Simulation summary

cadmium zinc tungsten oxide CdZnW2O8 (P2), applied [001]–[010] shear of +1.5% by GGA-PBE (remark: doubtful) → hole mass (harmonic mean over directions) 1.882 m_e